Simulation summary

r2SCAN on HSE06 geometries gives the hafnium interstitial in Si (charge +1, spin 3/2, about Td symmetry, nucleus: Si with 4 Si at 2.35 to 2.36 Å, 5.96 Å from the atom with the most spin, mean of 12 alike) (remark: the isotropic part lacks core polarization) a Fermi-contact hyperfine coupling a for silicon-29 of -4.35 MHz and a b(²⁹Si) (A∥ = a + 2b) of -0.29 MHz.

r2SCAN on HSE06 geometries predicts that a pair made of a nitrogen-site vacancy and a titanium-on-silicon substitution in beta-Si<sub>3</sub>N<sub>4</sub> (P6<sub>3</sub>/m, #176) (charge 0, spin 1/2, on the N site with 3 Si at a mean 1.73 Å, about Cs symmetry, nucleus: Si with 3 N at 1.75 Å, 2.77 Å from the atom with the most spin) (remark: the isotropic part lacks core polarization) has a Fermi-contact hyperfine coupling a for silicon-29 of -178 MHz and a b(²⁹Si) (A∥ = a + 2b) of -12.6 MHz.